Computed values

Calculations on a surface O atom (bonded to 2 H and 2 La; donating an H bond to Cl, donating an H bond to O; 0.2 Å above the adsorbate-free surface's top heavy atom) beside intact adsorbed HfCl4 on hydroxyl-terminated hexagonal La$_{2}$O$_{3}$(0001) with a surface OH density of 10.0 nm⁻² (surface concentration Γ = 0.83 nm⁻²) with r2SCAN+rVV10 (remark: one of several forms of this termination; the surface is metastable, as it has a lower form; a bond of the surface opens) yield a length of the shortest oxygen–hydrogen bond of 0.97 Å, a largest bond length d(O–H) of 1.03 Å, a length of the shortest oxygen–lanthanum bond of 2.55 Å, a largest bond length d(O–La) of 2.80 Å, a length of the hydrogen bond donated to oxygen, measured between H and the acceptor of 1.50 Å and a length of the hydrogen bond donated to chlorine, measured between H and the acceptor of 2.18 Å.